First-principles data

When S on C's site next to interstitial O in 4H-SiC in P63mc (4H polytype, charge 0, Cs symmetry, local vibrational mode: the 2nd highest of 2, in a phonon gap) is calculated with r2SCAN meta-GGA (remark: the structure may be metastable in r2SCAN), the polar angle θ of the displacement relative to c (defect O) is 90 °.